[BLYP] Mg2SnSiN4 [I-4], Bi substituting for Mg (site 1 of 2), 1 in 8 (remark: doubtful): net spin magnetic moment per cell = 0.154 Bohr magnetons, maximum spin magnetic moment on a single atom = 0.056 Bohr magnetons
[r2SCAN] (110) zinc-blende SeZn surface, thickness t = 8.0 Å: average distance from each atom to its closest neighbor = 2.400 angstrom, z_max − z_min of the slab's atomic positions = 6.379 angstrom, smallest interatomic separation = 2.388 angstrom
[PBE] (11-20) trigonal ordered Cd0.5Zn0.5Se surface [P3m1], thickness t = 6.2 Å: valence band maximum below the vacuum level = 5.83 eV
[PET-MAD-S 1.6 (machine-learned potential)] monoclinic O10Sb2TaV [Cm]: ω_max(Γ) of the simulation cell = 987.4 cm^-1
[PBEsol] CuAu-ordered AlGaN2 [P-4m2], neutral N vacancy, 32-atom cell: net spin magnetic moment per cell = 0.947 Bohr magnetons, maximum spin magnetic moment on a single atom = 0.057 Bohr magnetons
[SCAN] tetragonal CaLa2S4 [I-42d], Y_Ca defect, site fraction 1/4 (remark: doubtful: it includes the strain energy of another functional's geometry): energy of substitution = 0.57 eV
[r2SCAN] monoclinic GeSSe [P2/m], freestanding sheet, 1-layer slab: valence band maximum below the vacuum level = 5.95 eV
[PBEsol] monoclinic In3Sn [Cm]: lattice parameter a = 8.363 angstrom, unit cell dimension b = 5.556 angstrom, lattice parameter c = 4.953 angstrom, D_calc = 6.684 g cm⁻³, average distance from each atom to its closest neighbor = 2.853 angstrom, β angle of the conventional unit cell = 90.24 deg
[PET-OMat-S (machine-learned potential)] orthorhombic ordered WGe0.5Si1.5 [Amm2], Va_W^{0} defect (next to 2 Ge and 8 Si), 36 atoms per supercell, pure elements as reference: ΔEf = 3.04 eV
[r2SCAN] monoclinic AsGa2In2N3 [Pm] (remark: doubtful: it includes the strain energy of another functional's geometry): mixing enthalpy with respect to Pmc21 InGaN2 and Pmc21 InGaAs2 = 246.5 meV atom⁻¹
[PBEsol] (110) tetragonal CdMn2Si surface [P4/mmm], thickness t = 5.8 Å: WF = 4.43 eV
[PBE0] monoclinic AlAs3Ga3InP2 [Cm] (remark: doubtful: it includes the strain energy of another functional's geometry): mixing enthalpy with respect to Cm In4AlP2As3 and Cm Ga4AlP2As3 = 6.730 meV atom⁻¹
[PBE0@PBE] 1T-HfSe2, freestanding sheet, N = 3 layers: valence band maximum below the vacuum level = 6.23 eV
[HSE06@PBE] Ga2Te3 [Cc], (010) surface, 12.9 Å film: E_vac − E_CBM = 4.12 eV
[PBE+D3(BJ)] (100) orthorhombic AlAs3Ga2 surface [Imm2], thickness t = 8.1 Å: E_vac − E_CBM = 3.93 eV
[PBE+D3(BJ)] monoclinic GeSSe7Sn3 [Pm], freestanding sheet, N = 2 layers (remark: doubtful): valence band maximum below the vacuum level = 5.86 eV
[PBEsol] ReRu [R-3m], (10-10) surface, 4.7 Å film: WF = 4.87 eV
[PBEsol] trigonal C6Si5Sn [P3m1]: lattice parameter a = 3.157 angstrom, lattice parameter c = 15.58 angstrom
[PBEsol] HfOS [P213], (001) surface, 5.6 Å film: valence band maximum below the vacuum level = 5.74 eV
[GFN1-xTB (tight binding)] orthorhombic CSi5 [Imm2]: N(E) within ~0.4 eV of EF = 0.091 states/eV per atom
[PBE] MgZn3O4 [Pm], neutral Zn vacancy (site 2 of 3), 32-atom cell: net spin magnetic moment per cell = 1.996 Bohr magnetons, maximum spin magnetic moment on a single atom = 0.286 Bohr magnetons
[PBE] monoclinic BaCdFe2O6Sr2 [Cm]: Sr–neighbour distance averaged over the 8 closest atoms = 2.715 angstrom, Ba–neighbour distance averaged over the 8 closest atoms = 2.773 angstrom
[PBE] (110) NaCl-type AgCl surface, thickness t = 15.4 Å: E_vac − E_CBM = 4.55 eV [experiment: AgCl (Fm-3m): electron affinity 3 eV]
[r2SCAN] HfN [P63/mmc], (10-10) surface, 8.1 Å film: surface formation energy = 2.20 J/m^2